TiCo6Si6 in P-31m, Sb substituting for Si (site 1 of 3), 1 in 18
functional: r²SCAN
remark: doubtful: it includes the strain energy of another functional's geometry
substitution energy: 2.4 eV

PtLaBN in P4/nmm, tetragonal, Zr_La defect, 1-in-8 replacement
functional: r²SCAN
substitution energy: 1.4 eV